First-principles data

tetragonal Ti₄Ni₄In₂BiSb (#82) / HSE06 (remark: without LO-TO splitting) / top optical phonon 265 cm⁻¹